DFT results

compound, space group, method, splitting between the top two valence bands at the VBM [eV]
Cs2AgBiF6, "Fm-3m, No. 225", r2SCAN meta-GGA, 0.57